Computed values

RPBE predicts that intergranular diffusion of carbon along the Σ5(210)[001] symmetrical tilt boundary of bcc molybdenum (remark: the same calculation in r2SCAN missed its lab check) has a segregation energy from its most stable site in bulk Mo (negative if bound) of -2.10 eV.